1. Ta2N (P-31m), Y substituting for Ta, 1 in 18: r2SCAN a 5.325 angstrom, c-axis length 4.959 angstrom, ⟨d⟩ from the doped site to its 3 NNs 2.282 angstrom, change in cell volume per atom 1.907 %
2. ordered Ba$_{2}$Zn$_{0.75}$Hg$_{0.25}$O$_{3}$ (P1, no. 1): HSE06 Hg–neighbour distance averaged over the 4 closest atoms 2.225 angstrom
3. CoIn5 (I4/mcm), Ni substituting for Co, 1 in 4: rMS-RPBEl density of electronic states g(E) within roughly 0.4 eV on either side of the Fermi level 0.481 states/eV per atom
4. MnRhNiGa (F-43m, no. 216), (110) surface, thickness t = 4.2 Å: HSE06 theoretical VBM–CBM gap 0.00 eV
5. Li2RbF3 (Immm): PBEsol modulus of rigidity (Hill average) 17.30 GPa, Young's modulus (Voigt–Reuss–Hill average) 46.40 GPa, elastic modulus C$_{11}$ 75.99 GPa, elastic modulus C$_{12}$ 73.62 GPa, elastic modulus C$_{13}$ 15.27 GPa
6. Zr$_{4}$NiSn (P4/mcc, no. 124), neutral V$_{\mathrm{Ni}}$ defect, 24-atom simulation cell: HSE06 density of electronic states g(E) within roughly 0.4 eV on either side of the Fermi level 0.850 states/eV per atom
7. Ta$_{4}$AuC$_{2}$As (P-6m2, no. 187), Si$_{\mathrm{As}}$ defect, 1 in every 4 substituted: MACE-MPA-0 (machine-learned potential) ΔE$_{sub}$ 0.06 eV
8. Sc$_{2}$SbAsS$_{6}$ (Pm, no. 6): PET-MAD-S 1.6+D3(BJ) (machine-learned potential) bulk modulus K 34 GPa
9. TlZnCl$_{3}$ (C2/m, no. 12), (001) surface, thickness t = 4.9 Å: r2SCAN surface energy σ 0.07 J m-2
10. Mo$_{3}$Al$_{2}$C (P4$_{1}$32, no. 213), Cd$_{\mathrm{Al}}$ defect, 1 in every 8 substituted: r2SCAN ΔE$_{sub}$ 1.05 eV
11. ordered ScTe$_{0.5}$S$_{0.5}$ (P6$_{3}$/mmc, no. 194), neutral O$_{\mathrm{i}}$ defect, 32-atom cell, chemical potentials of the pure elements: MACE-MPA-0 (machine-learned potential) defect formation energy -3.55 eV
12. Rb$_{2}$ZrClBr$_{5}$ (I4mm, no. 107), neutral Cl$_{\mathrm{Br}}$ defect (1-fold site), 36-atom simulation cell: DD-PBE0 theoretical largest eigenvalue gap in the neighborhood of the Fermi level 5.083 eV, theoretical energy separation between the highest filled and lowest empty states 5.083 eV
13. LiScSi$_{2}$O$_{6}$ pyroxene (C2/c, no. 15), P$_{\mathrm{O}}$ defect (4-fold site), 1 in every 24 substituted: r²SCAN+D3(BJ)-ATM net magnetic moment of the simulation cell (spin only) 1 μB, highest spin moment of any atom 0.380 μB
14. Ti$_{2}$TaRu$_{3}$ (Cmmm, no. 65), (010) surface, thickness t = 13.0 Å: PBEsol electron work function 4.61 eV
15. Sc$_{4}$Ir$_{2}$Pt (R-3m, no. 166): PET-MAD-S 1.6 (machine-learned potential) average volume per atom 18.8 Å³/atom
16. MgHg2Zn2Te5 (R3m), (11-20) surface, 8.9 Å film: HISS IP 5.93 eV
17. ordered Mg$_{0.5}$Hg$_{0.5}$SiP$_{2}$ (I-4, no. 82), Cd$_{\mathrm{Hg}}$ defect, 1 in every 5 substituted: r2SCAN ΔE$_{sub}$ -0.65 eV
18. Ag$_{4}$CuAuV$_{2}$Te$_{8}$ (I-4m2, no. 119): r2SCAN density 6.064 g/cc, avg. NN distance r$_{NN}$ 2.624 angstrom, a 9.046 angstrom, c-axis length 12.14 angstrom, Cu–neighbour distance averaged over the 4 closest atoms 2.545 angstrom, Au–neighbour distance averaged over the 4 closest atoms 2.678 angstrom
19. Ga$_{2}$Sn$_{2}$Bi (I4/mmm, no. 139): TASK theoretical VBM–CBM gap 0.00 eV
20. MnAu$_{2}$Ag (I-4m2, no. 119), (100) surface, thickness t = 4.0 Å: HSE06 total magnetic moment per atom 1.22 μB/atom
21. zircon (ZrSiO$_{4}$), B$_{\mathrm{Si}}$ defect, 1 in every 8 substituted: r2SCAN net magnetic moment of the simulation cell (spin only) 1 μB, highest spin moment of any atom 0.181 μB
22. Sr$_{2}$Ca$_{2}$SbBiO (I4mm, no. 107), (100) surface, thickness t = 4.8 Å: r2SCAN surface energy σ 0.79 J m-2
23. Na2TlAs (P21/m), (010) surface, 11.3 Å film: HISS+SOC theoretical VBM–CBM gap 0.89 eV
24. Ti5Zn4Al (P4/mmm), (110) surface, 4.0 Å film: PET-OMat-S (machine-learned potential) surface energy σ 1.55 J m-2
25. CaHf$_{4}$S$_{8}$ (R-3m, no. 166), neutral V$_{\mathrm{Hf}}$ defect (site 1 of 2), 26-atom simulation cell: r²SCAN+SOC (remark: doubtful) density of electronic states g(E) within roughly 0.4 eV on either side of the Fermi level 0.324 states/eV per atom
26. double perovskite Ba$_{2}$YSbO$_{6}$, Sn$_{\mathrm{Sb}}$ defect, 1 in every 4 substituted: r²SCAN+rVV10 (remark: doubtful) net magnetic moment of the simulation cell (spin only) 0.330 μB, highest spin moment of any atom 0.030 μB
27. V$_{5}$Al (C2/m, no. 12): vdW-DF3-opt1 density of electronic states g(E) within roughly 0.4 eV on either side of the Fermi level 1.106 states/eV per atom
28. In3AlP3As (Cm), neutral In-on-Al antisite (next to 3 As and 1 P), 32-atom cell: r2SCAN average outward movement of the atoms coordinating the defect site 0.131 angstrom, maximum change in position of a host atom 0.148 angstrom
29. CaIr$_{2}$Sn$_{2}$ (P4/nmm, no. 129): SCAN+rVV10 (remark: doubtful: it includes the strain energy of another functional's geometry) ΔE$_{f}$ -0.51 eV atom⁻¹
30. Zr$_{2}$N$_{2}$O (C2/m, no. 12), neutral V$_{\mathrm{Zr}}$ defect (6-fold site), 30-atom simulation cell: HSE06 theoretical largest eigenvalue gap in the neighborhood of the Fermi level 0.921 eV, theoretical energy separation between the highest filled and lowest empty states 0.368 eV, net magnetic moment of the simulation cell (spin only) 4 μB, highest spin moment of any atom 0.758 μB
31. MgLaCuP2 (P3m1): GW (G0W0 from r²SCAN) theoretical min. direct gap 1.758 eV
32. Nb$_{5}$Mo$_{3}$ (P4/mmm, no. 123), (110) surface, thickness t = 11.3 Å: optPBE-vdW electron work function 4.62 eV